Within r²SCAN+D3(BJ)-ATM, KNa$_2$ZnH$_5$ in Immm is found to have a mean atomic volume of 12.6 Å3/atom.
Al5N2As2Sb in R3m (on the lattice of Ga5N2As2Sb) was studied in vdW-DF-cx (remark: doubtful), where its electronic density of states near the Fermi level (within about 0.2 eV) equals 0.079 states/eV per atom.
TaZrC$_2$ in R3m (keeping the TaNbC$_2$ lattice) was studied in HSE, where its electronic density of states near the Fermi level (within about 0.2 eV) equals 0.358 states/eV per atom and its mean Fermi velocity ⟨v$_F$⟩ equals 4.774 10⁵ m/s.
Ge$_3$Si$_6$C in Cm (+3% strain along [001], no Poisson relaxation) was studied in r²SCAN+rVV10, where its E$_{strained}$ − E$_{unstrained}$ equals 11.35 meV atom⁻¹ and its σ$_{uniaxial}$ (tensile > 0) equals 6.342 GPa.
Within r²SCAN, HfNbInC in P-3m1 is found to have an E$_{form}$ of -0.70 eV atom⁻¹.
Within r²SCAN, Mg$_2$PN$_3$ in Cmc2$_1$ (+2% biaxial strain in (100), no Poisson relaxation) (remark: without LO-TO splitting) is found to have an ω$_{max}$(Γ) of 975 cm^-1.
Within r²SCAN, Ta5Fe in P4/mmm (+1.2% biaxial strain in the (100) plane) is found to have a magnetic moment per atom of 0.10 μ_B/atom.
Within r²SCAN, BeCdSn$_2$As$_4$ in I$\bar{4}$ is found to have a lowest q = 0 optical phonon frequency ν$_{opt}$ (minus sign if imaginary) of 63.27 cm^-1, a lattice thermal conductivity (κ$_{xx}$ + κ$_{yy}$ + κ$_{zz}$)/3 at 300 K of 12.33 W/m-K, a κ$_{ph}$(300 K) perpendicular to the c axis of 12.85 W/m-K, a c-axis κ$_{lat}$ at 300 K of 11.30 W/m-K and an average lattice thermal conductivity of the isotopically pure crystal at 300 K of 12.84 W/m-K.
Within WC, Cu4ZrS4 in I-42m is found to have a mean atomic volume of 17.8 Å3/atom.
BiSbAlS$_4$Br in Cm (-1.6% equibiaxial strain in (001)) was studied in HSE06+D3(BJ), where its lowest q = 0 optical phonon frequency ν$_{opt}$ (minus sign if imaginary) equals 58.57 cm^-1.
Within r²SCAN+D3(BJ)-ATM, Zr$_4$InB$_2$S in P$\bar{6}$m2 is found to have a mean atomic volume of 18.0 Å3/atom.
Within HSE, HfSi$_2$ (hafnium disilicide) in P6$_2$22 (keeping the VSi$_2$ lattice) is found to have an electronic density of states near the Fermi level (within about 0.2 eV) of 0.247 states/eV per atom.
Zr$_2$Al$_3$ in P4/m was studied in HISS+SOC, where its electronic density of states near the Fermi level (within about 0.2 eV) equals 0.406 states/eV per atom.
Within HSE, VPt2Al in Fm-3m is found to have a mean atomic volume of 14.9 Å3/atom.
Within MACE-MPA-0 (machine-learned potential), Cs$_2$NaAsBr$_5$Cl in I4mm is found to have a mean atomic volume of 35.1 Å3/atom.
PbCdSe$_2$ in R3m was studied in rev-vdW-DF2, where its hole effective mass (harmonic mean over directions) equals 0.656 m0.